{"compound": "Cd₄KP₃", "space_group": "R-3m", "system": "Zn_Cd (3-fold site), 1 in 16", "method": "r2SCAN", "lattice constant a [Å]": 4.335, "lattice constant c [Å]": 35.81, "mean distance from the doped site to its 3 nearest neighbours [Å]": 2.391, "change in volume per atom [%]": -1.051}
{"compound": "Ba₃NiO₄", "space_group": "R-3c", "system": "Na_Ba, 1 in 12", "method": "r2SCAN", "lattice constant a [Å]": 7.815, "lattice constant c [Å]": 16.57, "mean distance from the doped site to its 7 nearest neighbours [Å]": 2.850, "change in volume per atom [%]": -0.979}
{"compound": "Al₃MnSi₂Zr₃", "space_group": "P-62m", "method": "r2SCAN", "lattice constant a [Å]": 6.584, "lattice constant c [Å]": 3.986, "density [g/cm³]": 5.167, "mean distance to the nearest neighbour [Å]": 2.578, "shortest distance between two atoms [Å]": 2.519}
{"compound": "Se₈Sn₃Zr", "space_group": "P2/m", "system": "Bi_Se (site 1 of 3), 1 in 16", "method": "r2SCAN+D3(BJ)", "lattice constant a [Å]": 5.900, "lattice constant b [Å]": 7.775, "lattice constant c [Å]": 6.908, "mean distance from the doped site to its 3 nearest neighbours [Å]": 3.028, "change in volume per atom [%]": -0.084}
{"compound": "C₅Ta₂WZr₂", "space_group": "Cm", "system": "Ti_Zr (site 2 of 2), 1 in 6", "method": "r2SCAN", "lattice constant a [Å]": 5.523, "lattice constant b [Å]": 3.189, "lattice constant c [Å]": 13.14, "mean distance from the doped site to its 6 nearest neighbours [Å]": 2.260, "change in volume per atom [%]": -1.389}
{"compound": "AgAlCu₂", "space_group": "P4mm", "method": "r2SCAN", "lattice constant a [Å]": 3.019, "lattice constant c [Å]": 5.991}
{"compound": "Cd₃Pb₄S₅Te₂", "space_group": "Cm", "method": "r2SCAN", "lattice constant a [Å]": 18.35, "lattice constant b [Å]": 4.199, "lattice constant c [Å]": 10.24, "β of the conventional cell [°]": 111.9}
{"compound": "S₃SeTe₂Zn₆", "space_group": "Cm", "method": "r2SCAN", "lattice constant a [Å]": 20.85, "lattice constant b [Å]": 4.025, "lattice constant c [Å]": 6.950}
{"compound": "GaMgNiSr", "space_group": "R3m", "system": "Zr_Sr, 1 in 8", "method": "r2SCAN", "lattice constant a [Å]": 4.194, "lattice constant c [Å]": 18.01, "mean distance from the doped site to its 11 nearest neighbours [Å]": 3.173, "change in volume per atom [%]": -1.763}
{"compound": "AlGa₃Se₄", "space_group": "P3m1", "method": "HSE06+D3", "lattice constant a [Å]": 3.755, "lattice constant c [Å]": 32.95}
{"compound": "Zr5P2S4", "space_group": "R-3m", "system": "C substituting for P, 1 in 6", "method": "r2SCAN+D3(BJ)", "lattice constant a [Å]": 3.592, "lattice constant c [Å]": 55.75, "mean distance from the doped site to its 6 nearest neighbours [Å]": 2.365, "change in volume per atom [%]": -1.620}
{"compound": "As₂GaIn₃Sb₂", "space_group": "Amm2", "method": "r2SCAN", "lattice constant a [Å]": 4.392, "lattice constant b [Å]": 8.841, "lattice constant c [Å]": 12.48}
{"compound": "GaN₈Sc₆Y", "space_group": "Pmm2", "system": "As_N (site 4 of 8), 1 in 16", "method": "HSE06", "lattice constant a [Å]": 4.588, "lattice constant b [Å]": 4.604, "lattice constant c [Å]": 9.212, "mean distance from the doped site to its 6 nearest neighbours [Å]": 2.461, "change in volume per atom [%]": 5.104}
{"compound": "Al₂Cu₄ScTi", "space_group": "P4/mmm", "system": "Hg_Al (14-fold site), 1 in 8", "method": "r2SCAN", "lattice constant a [Å]": 4.300, "lattice constant c [Å]": 6.101, "mean distance from the doped site to its 14 nearest neighbours [Å]": 2.883, "change in volume per atom [%]": 1.064}
{"compound": "Pd4Ga3Ge", "space_group": "R3", "system": "Pb substituting for Ga, 1 in 12", "method": "r2SCAN", "lattice constant a [Å]": 7.057, "lattice constant c [Å]": 8.500, "mean distance from the doped site to its 13 nearest neighbours [Å]": 2.956, "change in volume per atom [%]": 2.822}
{"compound": "double perovskite CoNbO₆Sr₂", "space_group": "Fm-3m", "system": "La_Sr, 1 in 8", "method": "r2SCAN", "remark": "doubtful: the cells may be in different spin or electronic states, so their differences needn't come from the stated change", "lattice constant a [Å]": 7.923, "mean distance from the doped site to its 12 nearest neighbours [Å]": 2.754, "change in volume per atom [%]": 6.341}
{"compound": "Ag₄BaLa₃", "space_group": "P4/mmm", "system": "Mg_Ag, 1 in 16", "method": "r2SCAN", "lattice constant a [Å]": 5.509, "lattice constant c [Å]": 7.723, "mean distance from the doped site to its 14 nearest neighbours [Å]": 3.585, "change in volume per atom [%]": 0.802}
{"compound": "Hf₂Ni₂Ti", "space_group": "C2/m", "system": "Pd_Ni, 1 in 14", "method": "r2SCAN", "remark": "doubtful: this method may have relaxed the cell to another structure than the given one", "lattice constant a [Å]": 6.591, "lattice constant c [Å]": 3.457, "mean distance from the doped site to its 7 nearest neighbours [Å]": 2.692}
{"compound": "MgPt5As", "space_group": "P4/mmm", "system": "Li substituting for Mg, 1 in 4", "method": "r2SCAN", "lattice constant a [Å]": 3.934, "lattice constant c [Å]": 7.139, "mean distance from the doped site to its 12 nearest neighbours [Å]": 2.774, "change in volume per atom [%]": -0.595}
{"compound": "FeNi₃Pd₄", "space_group": "C2/m", "method": "PBEsol", "lattice constant a [Å]": 8.116, "lattice constant b [Å]": 3.769, "lattice constant c [Å]": 7.532}
{"compound": "Cd₃HgTe₇Zn₃", "space_group": "Cm", "system": "Al_Zn (site 2 of 3), 1 in 9", "method": "r2SCAN", "lattice constant a [Å]": 14.98, "lattice constant b [Å]": 4.521, "lattice constant c [Å]": 13.54, "mean distance from the doped site to its 4 nearest neighbours [Å]": 2.663, "change in volume per atom [%]": 1.046}
{"compound": "IrPTe", "system": "(100)-oriented film, about 10 Å thick (on the ordered crystal's own axes)", "method": "PBEsol", "lattice constant a [Å]": 4.904, "lattice constant b [Å]": 6.038, "mean distance to the nearest neighbour [Å]": 2.365, "height between the outermost atoms [Å]": 8.171}
{"compound": "Fe₂Mn₃Ni₃Pd₂", "space_group": "P4mm", "system": "Au_Pd (next to 8 Fe and 4 Pd), 25% Au", "method": "PBEsol", "lattice constant a [Å]": 2.712, "lattice constant c [Å]": 16.98, "mean distance from the doped site to its 12 nearest neighbours [Å]": 2.702, "change in volume per atom [%]": 1.130}
{"compound": "Be2Ge2PAs3", "space_group": "C2", "method": "r2SCAN", "lattice constant a [Å]": 11.99, "lattice constant b [Å]": 5.352, "lattice constant c [Å]": 5.345, "density [g/cm³]": 4.530, "mean distance to the nearest neighbour [Å]": 2.249, "β of the conventional cell [°]": 116.4}
{"compound": "NaAuGe", "space_group": "Imm2", "system": "Zn substituting for Au, 1 in 8", "method": "r2SCAN", "lattice constant a [Å]": 4.427, "lattice constant b [Å]": 7.186, "lattice constant c [Å]": 7.561, "mean distance from the doped site to its 3 nearest neighbours [Å]": 2.576, "change in volume per atom [%]": -0.461}
{"compound": "NbCl2BrI", "space_group": "Immm", "method": "r2SCAN+D3(BJ)", "lattice constant a [Å]": 7.358, "lattice constant b [Å]": 8.125, "lattice constant c [Å]": 9.649}
{"compound": "anti-ThCr2Si2-type BiLa₂O₂", "system": "Li_Bi, 1 in 5", "method": "r2SCAN", "lattice constant a [Å]": 4.117, "lattice constant c [Å]": 13.97, "mean distance from the doped site to its 20 nearest neighbours [Å]": 3.861, "change in volume per atom [%]": 0.085}
{"compound": "YNi2Cu4", "system": "(101) film, about 8 Å thick (on the ordered crystal's own axes)", "method": "PBEsol", "lattice constant a [Å]": 6.191, "lattice constant b [Å]": 7.821, "mean distance to the nearest neighbour [Å]": 2.404, "height between the outermost atoms [Å]": 6.025}
{"compound": "Ni₄Pt₃", "space_group": "Immm", "method": "r2SCAN", "lattice constant a [Å]": 2.693, "lattice constant b [Å]": 3.571, "lattice constant c [Å]": 18.60, "density [g/cm³]": 15.23, "mean distance to the nearest neighbour [Å]": 2.573, "shortest distance between two atoms [Å]": 2.540}
{"compound": "CaBi2HfO6", "space_group": "R3", "system": "Ge substituting for Bi (site 2 of 2), 1 in 6", "method": "r2SCAN", "lattice constant a [Å]": 5.891, "lattice constant c [Å]": 14.77, "mean distance from the doped site to its 6 nearest neighbours [Å]": 2.272, "change in volume per atom [%]": -0.664}
{"compound": "corundum-type In₂S₃", "system": "As_S, 1 in 18", "method": "r2SCAN", "lattice constant a [Å]": 6.638, "lattice constant c [Å]": 17.77, "mean distance from the doped site to its 4 nearest neighbours [Å]": 2.728, "change in volume per atom [%]": 1.169}
{"compound": "9R-BaO₃Ru", "system": "Mg_Ru (site 2 of 2), 1 in 6", "method": "r2SCAN", "lattice constant a [Å]": 5.760, "lattice constant c [Å]": 21.59, "mean distance from the doped site to its 6 nearest neighbours [Å]": 2.064, "change in volume per atom [%]": 0.295}